{"formula": "amorphous In-Ga oxide (In:Ga = 1:1)", "case": "36 In atoms, defect-free, quenched sample 6", "xc": "DFT (r2SCAN)", "remark": "not checked against measurements; a learned potential made the glass", "standard deviation of the initial-state In 1s core-level shift across atoms [eV]": 0.28, "lowest initial-state In 1s BE shift relative to the site average [eV]": -0.67, "highest In 1s binding energy shift from the atoms' average in the initial-state approximation [eV]": 0.57}